Within DFT-HSE06, a neutral Ge vacancy (next to 1 Ge and 4 Ru) in Ca2Ru3CoGe4 (P-4m2) (30-atom cell, from the pure elements) (remark: doubtful: it includes the strain energy of another functional's geometry) is found to have a formation energy of 3.73 eV.
Within HISS, a selenium-on-chlorine substitution (Se_Cl) in a sheet of ZrBrCl (8.33% Se substitution) is found to have a net μ_spin per cell of 1 μ_B and a largest on-site spin moment of 0.626 μ_B.
Within DFT (LDA), an iodine-on-sulfur substitution (I_S) (site 2 of 3) in As2S5 (C2/c, #15) (on 1 of 20 sublattice sites) (remark: doubtful: it includes the strain energy of another functional's geometry) is found to have a ΔE_sub of 0.22 eV.
Within HLE17, a slab model of the (001) surface of RbNaCdO2 (around 7 Å in thickness, indices relative to the ordered structure's axes, outermost Rb exchanged for Cs) is found to have an E_vac − E_VBM of 4.31 eV.
the Ba3Lu2O6(101) surface (I4/mmm, #139) (thickness t = 12.6 Å) was studied in DFT-HSE06, where its surface energy γ equals 0.65 J m-2.
Within TM, Ag2FeSnSe2S2 (Pc, #7) (remark: not the ground state) is found to have a magnetization M of 0.50 μB per atom.
Within WC, the Sn3SeTe2(11-20) surface (P-3m1, #164) (thickness t = 8.7 Å) is found to have a conduction band minimum below the vacuum level of 3.80 eV.
the Hf3Si(100) surface (I4/mmm, #139) (thickness t = 4.1 Å) was studied in DFT-r2SCAN, where its E_vac − E_F equals 3.87 eV.
Ta2MoWSi2C6 (Cm) was studied in PET-OMAD-S (machine-learned potential), where its bulk modulus B_0 equals 219 GPa.
L12 Ni3Fe was studied in BEEF-vdW, where its average DOS within approximately ±0.4 eV of the Fermi level equals 0.865 states/eV per atom, its spin polarization near the Fermi level equals -63.48 % and its largest on-site spin moment equals 2.855 μ_B. Experimentally, it has an ordered moment of 2.97 μB (Cu3Au type (L1_2), for Fe, 298 K, neutron diffraction and magnetization).
Within HISS+SOC, the La2OSe2(100) surface (Cmc2_1, #36) (thickness t = 4.2 Å) (remark: doubtful: it includes the strain energy of another functional's geometry) is found to have a surface energy γ of 0.57 J m-2.
Within vdW-DF-cx, RuPd3Si3Ge (Pm, #6) is found to have an average DOS within approximately ±0.4 eV of the Fermi level of 0.286 states/eV per atom and an energy relative to the composition-weighted average of RuPd3Ge4 and RuPd3Si4 in their Pm forms of 14.78 meV per atom.
Within r2SCAN+D3(BJ), a lanthanum-on-tantalum substitution (La_Ta) in 2Ha-TaSe2 (on 1 of 8 sublattice sites) (remark: doubtful: the cells may differ in a second way, such as a distortion that only some of them made, so their differences needn't come from the stated change) is found to have an average DOS within approximately ±0.4 eV of the Fermi level of 0.449 states/eV per atom.
the Rb2VSe5(001) surface (C2, #5) (thickness t = 9.8 Å) was studied in DFT-HSE06 (remark: not the ground state; doubtful: the cell isn't fully relaxed), where its conduction band minimum below the vacuum level equals 3.43 eV.
TiHf2NbC4 (R3m, #160) was studied in DFT-HSE06 (remark: doubtful: it includes the strain energy of another functional's geometry), where its heat of formation equals -0.95 eV per atom.
Within DFT (LDA), WGaSe4 (C2/m, #12) is found to have a heat of formation of -0.34 eV per atom.
A lithium-on-beryllium substitution (Li_Be) in ordered Rb1.5Na0.5BeF4 (P-3m1, #164) (25% Li substitution) was studied in DFT-r2SCAN, where its net μ_spin per cell equals 1 μ_B and its largest on-site spin moment equals 0.258 μ_B.
The (010) surface of LaSeO3F (P-1) (13.4 Å film) was studied in DFT-PBEsol, where its surface energy γ equals 0.53 J m-2.
the BaPb3(0001) surface (R-3m, #166) (thickness t = 5.7 Å) was studied in rev-vdW-DF2, where its average DOS within approximately ±0.2 eV of the Fermi level equals 0.516 states/eV per atom.
Neutral aluminum on the uranium site (Al_U) in UAu2Al2 (Cmme, #67) (pure-element reservoirs, 30-atom supercell) was studied in DFT-PBEsol (remark: not the ground state), where its formation energy equals 1.03 eV.
The (100) surface of Ta8Pt (I4/mmm) (14.4 Å film) was studied in r2SCAN+SOC, where its average DOS within approximately ±0.2 eV of the Fermi level equals 0.894 states/eV per atom.
the α-UO3(10-10) surface (P-3m1, #164) (thickness t = 19.5 Å) was studied in DFT-HSE06, where its surface energy γ equals 0.62 J m-2.
ordered MnP0.5As0.5 (Pmn2_1, #31) was studied in MACE-MPA-0 (machine-learned potential) (remark: without LO-TO splitting), where its highest optical phonon frequency at Γ equals 332 cm-1.
The (010) surface of TiAl2 (Pmmn) (3.7 Å film) was studied in DFT (LDA) (remark: doubtful: it includes the strain energy of another functional's geometry), where its surface energy γ equals 1.82 J m-2.
Within DFT-PBEsol, TiW2NbO8 (Imm2) is found to have a V/N of 11.1 Å³ per atom.
Within DFT-HSE06, a bromine-on-sulfur substitution (Br_S) in stannite-type Cu2HgGeS4 (on 1 of 16 sublattice sites) (remark: doubtful: it includes the strain energy of another functional's geometry) is found to have a ΔE_sub of 1.27 eV.
Within PET-OMat-S (machine-learned potential), a hafnium-on-lanthanum substitution (Hf_La) in LaLuO3 (Pnma, #62) (on 1 of 8 sublattice sites) is found to have a ΔE_sub of 1.19 eV.
A fluorine-on-oxygen substitution (F_O) (2-fold site) in Bi2WO6 (P4_2/mnm, #136) (on 1 of 24 sublattice sites) was studied in DFT-HSE06, where its calculated widest band gap in the vicinity of the Fermi level equals 2.559 eV and its calculated energy gap between occupied and unoccupied states equals 0.000 eV.
TiAl12 (Im-3, #204) was studied in DFT-PBEsol, where its average DOS within approximately ±0.4 eV of the Fermi level equals 0.545 states/eV per atom.
Within DFT-r2SCAN, the La2Pd6Al(0001) surface (R-3m, #166) (thickness t = 17.4 Å) is found to have an E_vac − E_F of 4.15 eV.
TiMo3S4Se4 (P3m1, #156) was studied in HSE06+D3(BJ), where its average DOS within approximately ±0.4 eV of the Fermi level equals 0.050 states/eV per atom.
Within DFT-PBEsol, an indium-on-mercury substitution (In_Hg) in a sheet of HgI2 (on 1 of 8 sublattice sites) (remark: doubtful) is found to have an E_vac − E_F of 4.76 eV.